{"compound": "InS", "space_group": "Fm-3m", "method": "DFT (PBE)", "remark": "doubtful: it includes the strain energy of another functional's geometry", "total energy with respect to the Pnnm structure [meV per atom]": 106.8}
{"compound": "AgAs2", "space_group": "I4/mcm", "method": "DFT (PBEsol)", "remark": "doubtful: it includes the strain energy of another functional's geometry", "total energy with respect to the Pnnm structure [meV per atom]": 69.20}
{"compound": "CoTe2", "space_group": "P-3m1", "method": "LDA (VWN)", "remark": "doubtful: it includes the strain energy of another functional's geometry", "total energy with respect to the Pnnm structure [meV per atom]": -8.87}